r2SCAN+rVV10 predicts that the (331) surface of NbRhGe (space group F-43m) (remark: may be polar) has a surface energy of 2.53 J/m².
r2SCAN meta-GGA predicts that the (010) surface plane of Pd₄BaSb₃ (space group Cmcm) has a surface energy of 0.50 J/m².
DFT (PBEsol) gives the (001) surface plane of Ru₃Ti₂Sc (space group P4/mmm) a surface energy of 2.51 J/m².
r2SCAN meta-GGA predicts that the (01-18) surface plane of hafnium monoboride (HfB) (space group R-3m) has a surface energy of 2.51 J/m².
r2SCAN meta-GGA predicts that the (110) surface plane of Ta₂Ti₂O₉ (space group P2/m) has a surface energy of 0.71 J/m².
r2SCAN+rVV10 predicts that the (107) surface plane of Be₈EuAs₂P₄ (space group Immm) has a surface energy of 0.70 J/m².
r2SCAN+rVV10 predicts that the (311) surface of pyrite-type SnO2 (space group Pa-3) has a surface energy of 1.82 J/m².
DFT (PBEsol) gives the (110) surface plane of Be₂Au (space group I4/mmm) a surface energy of 1.22 J/m².